First-principles data

Te₆₃As₂₄Ge₁₃ glass; DFT (r2SCAN) (remark: a learned potential made the glass); low-frequency dielectric constant 21.276
SiO₀.₅₁N₀.₉₉ glass; r2SCAN+rVV10 (remark: a learned potential made the glass); Cahill–Pohl κ_min at 300 K 1.5 W/mK; high-temperature k_min from the Cahill model 2.2 W/mK; P-wave velocity V_P 9.15 km/s; shear-wave velocity V_S 5.32 km/s
SiO₂-Al₂O₃-Sc₂O₃-La₂O₃ glass (molar ratio 57.1:21.4:12.1:9.3); hybrid DFT (HSE06) (remark: a learned potential made the glass); calculated electronic gap counting tail states 5.767 eV
amorphous Ge32Si29Te39; r2SCAN+rVV10 (remark: a learned potential made the glass); density 4.689 g/cm3; E 40.069 GPa; mean coordination number (MCN) 3.223; bond length averaged over all bonds 2.532 Å; energy of formation 0.095 eV per atom